Computed values

PBEsol ΔSCF on r2SCAN+rVV10 geometries gives a C atom (in C6H10; bonded to 3 H and C; one of 2 alike) of reacted 3-hexyne (turned into C7H13 (with CH3 from the slab, on Si)) on a-SiO2 carrying 2.1 trimethylsilyloxy groups and 2.1 OH per square nanometre (surface coverage 0.69 nm⁻²) (remark: not checked against measurements; one small patch, and a learned potential made the glass; the surface is metastable, as it has a lower form; other products may be lower) a core-level C 1s binding-energy shift (relative to C bonded to 3 H and C in gaseous hexyne) of -1.10 eV. HSE06 ΔSCF on r2SCAN+rVV10 geometries predicts that a C atom (in C4H10AlO4; bonded to 3 H and C; one of 2 alike) of the adsorbed product of the step O-AlMe(OiPr)* + O3 → O-Al(OiPr)(OOOMe)* (earlier: AlMe2(OiPr) monomer binds at O-H and loses Me as CH4) on hydroxylated α-Al2O3(0001) termination with 15.3 μ-OH/nm² (surface coverage 0.73 nm⁻²) (remark: not checked against measurements; the product may have lower forms) has a core-level C 1s binding-energy shift (relative to C bonded to 3 H and C in gaseous AlMe2(OiPr)) of -1.31 eV. r2SCAN ΔSCF gives a pair made of Mg incorporated on the Si sublattice and Si on the C site (Mg(Si)–Si(C)) in 4H-carborundum (4H polytype, charge 0, on the Si site with 4 C at 1.88 to 1.89 Å and the C site with 4 Si at 1.89 Å, atom: C with 3 Si at 1.82 to 1.88 Å and 1 Mg at 2.02 Å, 2.0 Å from the defect) (remark: such values missed their lab check) a core-level C 1s binding-energy shift (relative to the same site in the perfect crystal) of -0.98 eV, a core-level C 1s binding-energy shift (relative to the mean over C's sites in the perfect crystal) of -1.01 eV, an initial-state part of the C 1s shift (relative to the same site in the perfect crystal) of -0.56 eV and a final-state (screening) part of the C 1s shift (relative to the same site in the perfect crystal) of -0.42 eV. HSE06 ΔSCF on r2SCAN+rVV10 geometries predicts that a C atom (bonded to 3 H and C) of intact adsorbed butanal on hydroxylated anatase TiO2(001), with 4.7 terminal OH per nm² (coverage 0.78 per nm²) (remark: not checked against measurements; the real surface's full reconstruction is left out; at best metastable, as a reacted form is lower; a bond of the surface opens) has a core-level C 1s binding-energy shift (relative to C bonded to 3 H and C in gaseous butanal) of -0.23 eV. PBEsol ΔSCF on r2SCAN+rVV10 geometries predicts that a C atom (in C5H12CuNO; bonded to 2 H, N and C) of the adsorbed product of the step Si-H* + Cu(dmap)2 → Si-Cu(dmap)* + Hdmap (dmap = 1-dimethylamino-2-propoxo) on H/Si(100)-(2×1) (1 ML, one H per dimer atom) (surface coverage 0.85 nm⁻²) (remark: not checked against measurements; the product may have lower forms) has a core-level C 1s binding-energy shift (relative to C bonded to 4 H in gaseous CH4) of -0.47 eV. r2SCAN ΔSCF on r2SCAN+rVV10 geometries predicts that a C atom (in C2H5Zn; bonded to 3 H and C) of reacted ZnEt2 (split into C2H5Zn (on Ru) and C2H5 (on Ru)) on Ru(0001)-(2×2) with 0.25 ML of O in hcp sites (surface coverage 0.57 nm⁻²) (remark: not checked against measurements; other products may be lower) has a core-level C 1s binding-energy shift (relative to C bonded to 3 H and C in gaseous ZnEt2, after adding the adsorbate-free surface's work function) of -1.15 eV, an initial-state part of the C 1s shift (relative to C bonded to 3 H and C in gaseous ZnEt2, after adding the adsorbate-free surface's work function) of 0.62 eV and a final-state (screening) part of the C 1s shift (relative to C bonded to 3 H and C in gaseous ZnEt2, after adding the adsorbate-free surface's work function) of -1.77 eV. HSE06 ΔSCF on r2SCAN+rVV10 geometries gives a C atom (bonded to H and 2 C, and to Ge of the surface) of intact adsorbed MgCp2 on bare Ge(100), with buckled dimers (p(2×2)) (coverage 0.78 per nm²) (remark: not checked against measurements; partly dissociated, with a bond stretched by over 18%) a core-level C 1s binding-energy shift (relative to C bonded to H, 2 C and Mg in gaseous MgCp2) of -0.73 eV. r2SCAN ΔSCF on r2SCAN+rVV10 geometries gives a C atom (bonded to 2 C and N; one of 2 alike) of intact adsorbed benzotriazole on bare C54-TiSi2(001) (coverage 0.64 per nm²) (remark: not checked against measurements; the thin slab distorts; the surface is metastable, as it has a lower form) a core-level C 1s binding-energy shift (relative to C bonded to N and 2 C in gaseous benzotriazole, a mean over 2 such atoms, after adding the adsorbate-free surface's work function) of -1.99 eV, an initial-state part of the C 1s shift (relative to C bonded to N and 2 C in gaseous benzotriazole, a mean over 2 such atoms, after adding the adsorbate-free surface's work function) of 0.37 eV and a final-state (screening) part of the C 1s shift (relative to C bonded to N and 2 C in gaseous benzotriazole, a mean over 2 such atoms, after adding the adsorbate-free surface's work function) of -2.36 eV. r2SCAN ΔSCF on r2SCAN+rVV10 geometries gives a C atom (bonded to 3 H and Al; one of 2 alike) of intact adsorbed AlMe2(OiPr) on bare monoclinic HfO2(001) (coverage 0.95 per nm²) (remark: not checked against measurements; the surface is metastable, as it has a lower form; at best metastable, as a reacted form is lower; a bond of the surface opens) a core-level C 1s binding-energy shift (relative to C bonded to 3 H and Al in gaseous AlMe2(OiPr)) of -1.08 eV, an initial-state part of the C 1s shift (relative to C bonded to 3 H and Al in gaseous AlMe2(OiPr)) of -0.08 eV and a final-state (screening) part of the C 1s shift (relative to C bonded to 3 H and Al in gaseous AlMe2(OiPr)) of -1.00 eV. PBEsol ΔSCF on r2SCAN+rVV10 geometries gives a C atom (bonded to H and 2 C) of intact adsorbed RuCp2 on adsorbate-free β-Si3N4(0001) (surface coverage 0.67 nm⁻²) (remark: not checked against measurements; the surface is metastable, as it has a lower form; partly dissociated, with a bond stretched by over 18%; less sure, as electrons probably drifted into a level that the hole pulls down) a core-level C 1s binding-energy shift (relative to C bonded to H, 2 C and Ru in gaseous RuCp2) of -0.24 eV. PBEsol ΔSCF on r2SCAN+rVV10 geometries predicts that a C atom (bonded to H and 2 C, and to Pt of the surface; one of 5 alike) of intact adsorbed aniline on bare Pt(111) (coverage 0.94 per nm²) (remark: not checked against measurements) has a core-level C 1s binding-energy shift (relative to C bonded to H and 2 C in gaseous aniline, a mean over 5 such atoms, after adding the adsorbate-free surface's work function) of 0.38 eV. r2SCAN ΔSCF on HSE06 geometries gives a C atom (bonded to 4 Si at 1.87 to 1.89 Å; 4.9 Å from the defect's centre; 3.9 Å into the 4H-SiC from the interface at the Si face (0001) of 4H-SiC) at interstitial H (charge -1; 7.0 Å into the 4H-SiC from the interface at the C face (000-1) of 4H-SiC) in a stack of SiO2 on the polar faces of 4H-SiC (model 3) (remark: atoms' shifts narrowly missed their lab check; one small model of the interface) a core-level C 1s binding-energy shift (relative to the same atom without the defect) of -0.32 eV. r2SCAN ΔSCF on r2SCAN+rVV10 geometries predicts that a C atom (bonded to H and 2 C, and to Zr of the surface) of intact adsorbed MgCp2 on hydroxylated m-ZrO2(-111) at a bridging OH coverage of 4.5 nm⁻² (surface coverage 0.75 nm⁻²) (remark: not checked against measurements; partly dissociated, with a bond stretched by over 18%; a bond of the surface opens) has a core-level C 1s binding-energy shift (relative to C bonded to H, 2 C and Mg in gaseous MgCp2) of -1.96 eV, an initial-state part of the C 1s shift (relative to C bonded to H, 2 C and Mg in gaseous MgCp2) of -0.56 eV and a final-state (screening) part of the C 1s shift (relative to C bonded to H, 2 C and Mg in gaseous MgCp2) of -1.40 eV. r2SCAN ΔSCF on r2SCAN+rVV10 geometries gives a C atom (bonded to H, O and 2 C; one of 4 alike) of intact adsorbed Ti(OiPr)4 on bare Mo(110) (coverage 0.65 per nm²) (remark: not checked against measurements) a core-level C 1s binding-energy shift (relative to C bonded to H, O and 2 C in gaseous Ti(OiPr)4, after adding the adsorbate-free surface's work function) of -0.38 eV, an initial-state part of the C 1s shift (relative to C bonded to H, O and 2 C in gaseous Ti(OiPr)4, after adding the adsorbate-free surface's work function) of 1.69 eV and a final-state (screening) part of the C 1s shift (relative to C bonded to H, O and 2 C in gaseous Ti(OiPr)4, after adding the adsorbate-free surface's work function) of -2.07 eV. r2SCAN ΔSCF on r2SCAN+rVV10 geometries gives a C atom (in CO; bonded to O, and to 3 Cu of the surface; one of 2 alike) of the adsorbed product of the step Co(C5H5)(CO)* → Co(C5H5)* + CO* (earlier: CoCp(CO)2 dissociates at its bond to CO) on adsorbate-free Cu(111) (surface coverage 1.14 nm⁻²) (remark: not checked against measurements; may be in another magnetic state; the product may have lower forms) a core-level C 1s binding-energy shift (relative to C bonded to O and Co in gaseous CoCp(CO)2, after adding the adsorbate-free surface's work function) of -2.35 eV, an initial-state part of the C 1s shift (relative to C bonded to O and Co in gaseous CoCp(CO)2, after adding the adsorbate-free surface's work function) of 1.08 eV and a final-state (screening) part of the C 1s shift (relative to C bonded to O and Co in gaseous CoCp(CO)2, after adding the adsorbate-free surface's work function) of -3.43 eV. HSE06 ΔSCF on r2SCAN+rVV10 geometries gives a C atom (in C11H19O2; bonded to O and 2 C; one of 2 alike) of reacted 2,2,6,6-tetramethyl-3,5-heptanedione (enol) (split into C11H19O2 (on Cu) and H (on O)) on Cu2O(111) (clean surface) (surface coverage 0.81 nm⁻²) (remark: not checked against measurements; another termination may be more stable; the surface is metastable, as it has a lower form; includes a rearrangement of the slab; other products may be lower; less sure, as electrons probably drifted into a level that the hole pulls down) a core-level C 1s binding-energy shift (relative to C bonded to O and 2 C in gaseous Hthd, a mean over 2 such atoms) of -0.55 eV. HSE06 ΔSCF on r2SCAN+rVV10 geometries gives a C atom (in C5H7O2; bonded to O and 2 C; one of 2 alike) of reacted acetylacetone (enol) (split into C5H7O2 (on Y) and H (on O)) on Y2O3(111) (bixbyite, clean surface) (surface coverage 0.52 nm⁻²) (remark: not checked against measurements; other products may be lower; less sure, as electrons probably drifted into a level that the hole pulls down) a core-level C 1s binding-energy shift (relative to C bonded to O and 2 C in gaseous Hacac, C-O 1.25 Å, C-C 1.43 to 1.50 Å) of -0.80 eV.